DFT results

Calculations on an H-occupied O vacancy in amorphous In-La oxide with In:La = 5:1 with HSE (remark: a learned potential made the glass; not checked against measurements; in r2SCAN it would probably ionise first at some sites) yield a standard deviation over sites of the lowest single-hop barrier (charge +1, from H on metal to a hydroxyl) of 0.33 eV and a standard deviation over sites of the lowest single-hop barrier (charge +1, H moves among the metals) of 0.43 eV.
With HISS, we obtain for an O vacancy holding two H in amorphous InGaZnO4 (cooled at 3 K/ps) (remark: a learned potential made the glass; not checked against measurements; in r2SCAN it would probably ionise first at some sites) a standard deviation over sites of the lowest single-hop barrier (charge 0, from two H on metals to H2) of 0.39 eV.
Calculations on O-site F in amorphous In-Ga mixed oxide ([In]:[Ga] = 2:1) with HSE (remark: a learned potential made the glass; not checked against measurements; a lower hop is often missed; one hop doesn't show how mobile it is; the sites that gave a value needn't be typical) yield a standard deviation over sites of the lowest single-hop barrier (charge +1, F moves to another place) of 0.73 eV.
With r²SCAN, we obtain for interstitial H in amorphous SnO2 (remark: a learned potential made the glass; not checked against measurements; only 6 of 18 sites gave a value; in r2SCAN it would probably ionise first at some sites) a standard deviation over sites of the lowest single-hop barrier (charge -1, H moves among the metals) of 0.77 eV.
Calculations on a-Ga-Zn-O (Ga:Zn = 5:1) containing an F_i defect with HISS (remark: a learned potential made the glass; not checked against measurements; a lower hop is often missed; one hop doesn't show how mobile it is) yield a standard deviation over sites of the lowest single-hop barrier (charge -1, F moves to another place) of 0.34 eV.